First-principles data

| Compound | Case | Functional | Remark | Initial-state O 1s binding-energy shift (relative to its element's mean in the defect-free film) [eV] | Initial-state O 1s binding-energy shift (relative to the same atom without the defect) [eV] |
|---|---|---|---|---|---|
| amorphous InGaZnO4 | O atom (bonded to 3 In and 1 Zn; 3.08 Å from the defect) at an O vacancy (charge 0; the missing O was bonded to 2 In and 2 Zn; nearest metals In at 1.4 Å, Zn at 1.8 Å, In at 2.4 Å, Zn at 2.8 Å and In at 3.8 Å) | r2SCAN | not checked against measurements; a learned potential made the glass; with the core hole its sign may differ | -0.12 | 0.36 |